Calculated properties

- OH adsorbed on the Ir(211) surface with 1.6 preadsorbed EtCp ligands per nm², lateral cell area: 1.82 nm²: r2SCAN+rVV10//rev-vdW-DF2 (remark: the same calculation in rev-vdW-DF2 missed its lab check on clean surfaces) formation energy (against H2O(g) and H2(g)) -0.75 eV
- atomic P adsorbate on the Mo5Si3(110) surface with Si termination: r2SCAN+rVV10//rev-vdW-DF2 (remark: the same calculation in rev-vdW-DF2 missed its lab check) formation energy (against PH3(g) and H2(g)) -1.36 eV
- interstitial H near the interface of SiO2 on relaxed Si0.25Ge0.75(001), 1.0 Å into the amorphous SiO2 from interface 2, bonded to 1 Ge + 1 Si at charge +1, bonded to 1 Si at charge -1, Fermi level at the VBM of Si0.25Ge0.75, against H2 molecules: HISS (remark: one site in one model; its depth differs with its charge; not checked against measurements) formation energy (charge -1) 2.26 eV
- Sb on Si's site near the interface of SiO2 on the polar faces of 4H-SiC, 1.3 Å into the 4H-SiC from interface 2, the C face, (000-1), of 4H-SiC against SiO2, at a site bonded to 4 C, Fermi level at the VBM of 4H-SiC, against rhombohedral Sb and Si: DFT (r2SCAN) (remark: one site in one model; includes a wider rearrangement of the stack; not converged with the cell's size; not checked against measurements) formation energy (charge -1) 6.04 eV
- atomic N adsorbed on Mo(110) precovered with 3.6 PF3 per nm², 1.12 nm² cell: rev-vdW-DF2 (remark: this method missed its lab check on clean surfaces) formation energy (against NH3(g) and H2(g)) -0.94 eV, change in adsorption energy from the clean surface (positive if weaker) 0.00 eV
- interstitial H near the interface of SiO2 on Si0.75Ge0.25(001) strained to Si, 1.0 Å into the amorphous SiO2 from interface 2, bonded to 1 O at charge +1, bonded to 1 Si at charge -1, Fermi level at the VBM of Si0.75Ge0.25, against H2 molecules: HISS (remark: one site in one model; its rebonding leaves an atom further out short of a bond; not checked against measurements) formation energy (charge 0) 1.36 eV
- SiH3SiH2SiH2 on Ru/Si-terminated RuSi(110) (CsCl type) with 14.4 Si/nm² precoverage, lateral cell area: 0.97 nm²: RPBE//rev-vdW-DF2 (remark: the same calculation in rev-vdW-DF2 missed its lab check on clean surfaces; the surface itself rearranges) formation energy (against SiH4(g) and H2(g)) 0.25 eV
- an N vacancy near the interface of SiO2 on Si3N4 (model 2), 4.9 Å into the amorphous Si3N4 from interface 2, at a site bonded to 3 Si, Fermi level at the VBM of amorphous Si3N4, against N2 molecules: DFT (r2SCAN) (remark: one site in one model; its rebonding leaves an atom further out short of a bond; not checked against measurements) formation energy (charge +3) 0.53 eV